DFT results

Calculations on Sr3LaFe4C4 [I4mm] with HISS yield a volume per atom of 17.8 Å³/atom.